aqueous [GeF6]²⁻, octahedral, singlet by ωB97M-V/SMD//B3LYP-D4 with no outer waters -> Ge–F Wiberg BO 0.51